PBEsol run on NaLiSe2 (P63/mmc, No. 194) finished: hole conductivity effective mass (directional harmonic mean) = 0.645 m_e
PET-MAD-S 1.6 (machine-learned potential) run on HfTi5C3N3 (Cm, No. 8) finished: formation energy = -1.56 eV/atom
r²SCAN run on HfZrSe2Te2, two-dimensional crystal finished: WF = 5.06 eV
r²SCAN run on Na2BaV2O7 (Cmcm, No. 63) finished: net magnetic moment μ = 0.00 μ_B/atom